crystal & system & theory & remark & non-dissociative adsorption energy (negative if bound) [eV] \\
\hline
a-SiO2 with an OH site density of 4.1 sites/nm² & Hf(NO3)4 adsorbed on a full inhibitor layer of bis(dimethylamino)dimethylsilane (bound by SiMe2(NMe2)2 + H* → SiC4H12N* + C2H7N; 2.1 per nm²), 1.45 nm² cell & rev-vdW-DF2//r2SCAN+rVV10 & not checked against measurements; one patch of a glass that a learned potential made; the slab has a lower form & -0.45 \\
amorphous Si3N4 surface with 4.3 NH2 nm⁻² and 4.3 NH nm⁻² & HfCl4 adsorbed on a full inhibitor layer of benzotriazole (bound by benzotriazole + NH2* → C6H4N3* + NH3; 3.4 per nm²), less one molecule per cell,, 1.16 nm² cell & rev-vdW-DF2//r2SCAN+rVV10 & not checked against measurements; one patch of a glass that a learned potential made; the slab has a lower form & -1.07 \\
clean (0001) facet of Ru & diethyl sulfide adsorbed, 1.01 nm² cell & r2SCAN+rVV10 & - & -2.42 \\
clean (110) facet of W & dichlorobis(cyclopentadienyl)hafnium adsorbed on a full inhibitor layer of aniline (bound by aniline → C6H6N* + ½ H2; 2.0 per nm²), 1.48 nm² cell & rev-vdW-DF2//r2SCAN+rVV10 & not checked against measurements & -0.89 \\